Simulation summary

We ran r²SCAN+U+rVV10 on Co3Te2O10 (#12) and found that its density is 6.62 g/cm³. When InAg2Li4 (#12) is calculated with DFT-PBEsol, the density is 5.10 g/cm³ and the states at Fermi level is 0.37 per eV per atom. We ran DFT-r2SCAN on PtLu2 (#62) and found that its density is 13.06 g/cm³, its energy above competing phases is -57 meV/atom, its cohesive energy is 5.83 eV/atom and its states at Fermi level is 0.79 per eV per atom. We ran r²SCAN+rVV10 on KC2N3 (Cm) and found that its density is 2.28 g/cm³ and its cohesive energy is 5.40 eV/atom. When Al2LaKSi2 (#164) is calculated with DFT-r2SCAN, the density is 3.10 g/cm³, the cohesive energy is 3.93 eV/atom and the states at Fermi level is 0.29 per eV per atom. We ran r²SCAN+U on KNa2CrO4 (I-42m) and found that its density is 2.83 g/cm³. We ran DFT-PBE on Fe2YLaI (#156) and found that its density is 6.30 g/cm³, its energy above competing phases is 6 meV/atom, its cohesive energy is 4.41 eV/atom and its states at Fermi level is 0.65 per eV per atom. When Rb2TiBr6 (Fm-3m) is calculated with DFT-PBE, the density is 3.69 g/cm³ and the cohesive energy is 3.18 eV/atom. When BeCoZr4 (#97) is calculated with DFT-r2SCAN, the density is 6.65 g/cm³, the energy above competing phases is 69 meV/atom, the cohesive energy is 5.30 eV/atom and the states at Fermi level is 0.94 per eV per atom. We ran DFT-PBE on Ir5MnSc2B2 (#127) and found that its density is 13.81 g/cm³, its energy above competing phases is -53 meV/atom, its cohesive energy is 6.87 eV/atom and its states at Fermi level is 0.31 per eV per atom. We ran r²SCAN+U on UNi4O8 (#12) and found that its density is 6.62 g/cm³ and its energy above competing phases is 213 meV/atom. We ran DFT-r2SCAN on CoFeP (#216) and found that its density is 6.96 g/cm³, its cohesive energy is 4.52 eV/atom and its states at Fermi level is 0.737 per eV per atom. As measured, K (Im-3m) has a density of 860 kg/m³ (at STP) and a cohesive energy of 0.941 eV per atom (0 K). When elemental potassium (#229) is calculated with r²SCAN+rVV10, the density is 0.87 g/cm³, the cohesive energy is 0.92 eV/atom and the states at Fermi level is 0.715 per eV per atom. We ran DFT-r2SCAN on KAlSi (P4/nmm) and found that its density is 2.10 g/cm³, its energy above competing phases is -60 meV/atom, its cohesive energy is 3.19 eV/atom and its states at Fermi level is 0.15 per eV per atom. When Ge9As2Te9 (#8) is calculated with r²SCAN+rVV10, the density is 6.09 g/cm³, the energy above competing phases is 47 meV/atom and the cohesive energy is 3.28 eV/atom. When TiNi4Zn3 (Im-3m) is calculated with DFT-PBE, the density is 7.99 g/cm³, the energy above competing phases is 85 meV/atom, the cohesive energy is 3.70 eV/atom and the states at Fermi level is 0.81 per eV per atom.